{"formula": "tetragonal RhRb3O4", "sg": "I4/mmm", "case": "[100] axis strained uniaxially by -2%", "xc": "PBEsol+DMFT", "max. instantaneous d moment [μB]": 1.436}